DFT results

## Cu₂PS₄ [I4̄2m]
DFT-PBEsol results
bulk modulus: 47 GPa

## CrVB₂ [Amm2], neutral boron-site vacancy (v_B) (site 2 of 2), supercell size: 28 atoms, reference: pure elements
DFT-r2SCAN results
defect formation energy: 2.16 eV

## Y₄PSe₂S [P2/m]
DFT-HSE06 results
density of states within about 0.4 eV of the Fermi level: 0.311 states/eV per atom

## NaZnSO4F [C2/c], Se substituting for O (site 2 of 2), 1 in 16
MS-PBEl results
calculated widest gap near the Fermi level: 3.664 eV
calculated gap between filled and empty levels: 3.664 eV

## Sn₄CuAu₂ [C2/m]
DFT-r2SCAN results
volume: 22.5 Å³/atom

## TlBeSbCl₆ [P3], sheet, 1L
DFT-r2SCAN results
mean electron mass: 5.75 m_e

## Ni₅AuSe₈ [F4̄3m], neutral selenium-site vacancy (VSe) (next to 4 Ni), supercell size: 28 atoms, reference: pure elements
TM results
remark: doubtful: it includes the strain energy of another functional's geometry
defect formation energy: 1.96 eV

## TiBr₂I [Amm2], neutral iodine self-interstitial (Iᵢ), supercell size: 32 atoms, reference: pure elements
HSE06+D3(BJ) results
remark: doubtful: it includes the strain energy of another functional's geometry
defect formation energy: 1.43 eV